Calculated properties

tetragonal Sc$_2$IrGa$_2$ in P4/mbm
functional: r2SCAN
mean ε2 over 800–2500 nm (interband only, no Drude term): 27

CaRuPtGe2 in I-4m2
functional: r2SCAN
mean ε2 over 800–2500 nm (interband only, no Drude term): 19